We ran WC on Mg4Ag4BiSb3 (I4mm) (remark: doubtful: it includes the strain energy of another functional's geometry) and found that its energy of mixing ΔE_mix (reference states: MgAgBi and MgAgSb, both in space group P4/nmm) is 4.148 meV per atom.